Calculated properties

the Ta atom adsorbed on Si-terminated C40-TaSi2(10-10) (surface atoms repositioned to the most stable arrangement identified in the cell of the ideal termination) was studied in PBEsol + transition-state theory with r2SCAN vibrations (remark: the same calculation in r2SCAN missed its lab check on pure metals' adatoms; its lowest form is Ta on Si's site plus Si adatom; a lower path may exist; may not be converged with the cell's size; this form of the face wouldn't be stable in equilibrium), where its log10 of the defect diffusion coefficient along [010] in cm²/s at 300 °C equals -15.3, its log10 of the surface-layer thickness–diffusivity product for mass transport (δD, cm^3 s^-1), 100 °C, along [010], at exact stoichiometry equals -51.6, its log10 of the surface-layer thickness–diffusivity product for mass transport (δD, cm^3 s^-1), 300 °C, along [010], at exact stoichiometry equals -36.6 and its log10 of the surface-layer thickness–diffusivity product for mass transport (δD, cm^3 s^-1), 400 °C, along [010], at exact stoichiometry equals -32.4.

An O atom (bonded to 1 In, 1 Ga and 2 Zn at 1.84 to 2.19 Å) (the lower in coupling of 2 such) in amorphous In-Ga-Zn oxide (In:Ga:Zn = 2:1:3) (defect-free, quenched sample 2) was studied in LAK on r2SCAN geometries (remark: such values missed their lab check; a learned potential made the glass), where its nuclear quadrupole coupling constant C_Q of ¹⁷O equals -1.36 MHz.

Within rev-vdW-DF2 on r2SCAN+rVV10 geometries, one Ir atom on free-standing monolayer 1H-MoTe2 with one Mo vacancy (remark: not checked against measurements; a trap on the path costs more to leave; leaving the opening costs more) is found to have a through-sheet diffusion barrier from where the atom lands of 0.49 eV.

Within PBE0-D3(BJ), gaseous cyclo[CH(SiI3)CHCHCHCH] is found to have a molecular dipole of 1.56 D, a highest occupied molecular orbital (HOMO) level of -6.82 eV, a calculated HOMO-LUMO gap of 4.75 eV, a zero-point vibrational energy of 228.7 kJ/mol and a standard molar entropy at 298 K of 461 J/(mol K).

Within HSE06 ΔSCF on r2SCAN geometries, an In atom (neighbours O at 2.15, 2.18, 2.20, 2.23 and 2.33 Å; H at 1.84 Å; nearest metal In at 3.15 Å; 1.84 Å from the defect) at interstitial H (charge -1; as H on metal; nearest metals In at 1.8 Å, In at 2.3 Å, Ga at 3.2 Å, Zn at 3.5 Å and Ga at 3.5 Å) in a-InGaZnO4 (low density, 5.53 g/cc) (remark: not checked against measurements; a learned potential made the glass; usually not the lowest form at this charge; without the cell's charged background, about 0.2 eV higher per unit of positive charge) is found to have an EB(In 3d) − ⟨EB(In 3d, defect-free film)⟩ of -0.33 eV.

Within r2SCAN, a Ta vacancy (VTa) in tantalum trialuminide (Al3Ta) (I4/mmm) (TiAl3 prototype, Pearson symbol tI8) is found to have a defect relaxation volume (108-site supercell) of -2.2 Å3.

Within HSE06 on r2SCAN geometries, an O atom (neighbours Zn at 2.10 Å (which has 4 O), In at 2.10 Å (5 O), In at 2.15 Å (5 O); 3.13 Å from the defect) at an O vacancy (charge +1; the missing O was bonded to 4 In; nearest metals In at 1.7 Å, In at 2.4 Å, In at 2.5 Å, In at 2.8 Å and Zn at 3.6 Å) in a-InZnO (In:Zn = 2:1) (remark: a learned potential made the glass; it may ionize in a larger cell; this form is never the stable one in HSE06) is found to have a l = 0 component of the spin population in the atom's PAW augmentation sphere of 0.007 electrons and a p-electron spin moment of the atom within its PAW sphere of 0.058 electrons.

gaseous PtF5 (name: platinum pentafluoride) was studied in binary-encounter-Bethe (BEB) theory on Hartree-Fock orbitals with an ωB97M-V threshold (remark: not checked against measurements; its ionization threshold is unsure; Hartree-Fock's electronic state may differ from DFT's), where its total electron-impact ionization cross section at 200 eV equals 8.03 Å², its total electron-impact ionization cross section at 500 eV equals 5.48 Å² and its total electron-impact ionization cross section at 1000 eV equals 3.54 Å².

One HCl molecule in FSG (SiOF) with 7 at.% F (modeled as Si36F8O68) (transition state at a single cell's bottleneck: centre to nearest atom of the empty glass 2.53 Å, shortest guest–glass separation H···F 1.75 Å) was studied in r2SCAN+rVV10 (remark: the glass is a bond-switching model), where its overall charge on the molecule by Bader partitioning equals 0.02 e, its intramolecular bond length equals 1.284 angstrom, its maximum atomic displacement of the glass equals 0.72 angstrom and its host strain energy equals 0.29 eV.

Within RPBE//r2SCAN+rVV10, the etch step (*O)3SiH + HF(g) + H2O(g) → (*O)3SiF + H2(g) + H2O(g) (HF replacing H, with H2O as the proton's relay) on α-cristobalite SiO2(101) with 4.9 Si-H per nm² (1.63 nm² slab model) (remark: r2SCAN+rVV10 missed its lab check on barriers) is found to have a ΔE‡ relative to the adsorbed reactants of 1.35 eV, a transition-state energy minus the sum of the isolated reactant energies of 1.10 eV and an energy barrier for the back reaction from the adsorbed product complex of 2.34 eV.

The complex formed by a native N interstitial and a native N interstitial (N_i–N_i) in gallium nitride (GaN) (charge +2, Cs symmetry, local vibrational mode: the 5th highest of 8 found about its light atoms, in a phonon gap) was studied in r2SCAN (remark: its lab check passed, but had no case like this; the defect has a further local mode, which wasn't calculated), where its harm. freq. equals 497 cm-1 and its ω_harm (¹⁴N → ¹⁵N at both defect N sites) equals 495 cm-1.

Within harmonic transition-state theory on r2SCAN+rVV10//rev-vdW-DF2, bond scission in SiH2I* yielding SiHI* + H* on hexagonal MoSi2(10-11) terminated by Si atoms (remark: the same calculation in rev-vdW-DF2 missed its lab check on barriers; the surface itself rearranges; no saddle, as the path falls straight to the products) is found to have a log10(k1/s⁻¹), forward step, T = 200 °C of 11.9, a log10(k1/s⁻¹), forward step, T = 300 °C of 12.0, a log10(k1/s⁻¹), forward step, T = 400 °C of 12.0 and a lg(k_rev/s⁻¹) at 300 °C, site-normalised, unit coverages of 7.4.

A vacancy of Si next to interstitial F in diamond cubic Si (Fd-3m) (charge -1, spin 1, about C3v symmetry, nucleus: F with 1 Si at 1.63 Å, part of the defect, 2.82 Å from the atom with the most spin) was studied in HSE06 (remark: rough, as it's sensitive to the k-mesh; in a test radical the isotropic part was over 25% off the all-electron value), where its Fermi contact hyperfine constant for ¹⁹F equals -1.88 MHz and its anisotropic ¹⁹F hyperfine constant b (A∥ = a + 2b) equals -7.22 MHz.

Within ωB97M-V//r2SCAN+rVV10, clean alpha-phase Al2O3(0001) substrate after GaCl3 adsorption (molecularly adsorbed at 0.73 per nm²) (remark: not checked against measurements; counts from the monomer, though the vapour can be largely dimers) is found to have an adsorption energy E_ads (negative = exothermic) of -4.57 eV.

the surface reaction AlH2Cl_ads → AlHCl_ads + H_ads on CoAl(110), Al/Co termination was studied in r2SCAN+rVV10//rev-vdW-DF2 (remark: the same calculation in rev-vdW-DF2 missed its lab check; the slab's lower magnetic state isn't used), where its Ea from the adsorbed reactant equals 0.01 eV and its energy of the activated complex relative to the reactant in the gas phase equals -4.06 eV.

the reaction Me-amd* → CH3CNCH3* + CH3N* on Si-terminated MnP-type RhSi(011) (axes b < a < c) (Me-amd: N,N'-dimethylacetamidinate) was studied in RPBE//rev-vdW-DF2, where its Ea from the adsorbed reactant equals 1.43 eV.